r2SCAN predicts that cubic ruthenium (#225) (under a constant hydrostatic pressure of 8 GPa, in tension along [111], other stresses relaxed, stress and strain counted from the hydrostatic state) (remark: past the first instability in r2SCAN) has a shortest interatomic distance d(Ru–Ru) at the highest stress for pairs that were neighbours before straining of 2.58 Å and a longest Ru–Ru bond length at peak stress (bonds as defined in the unstrained crystal) of 3.00 Å.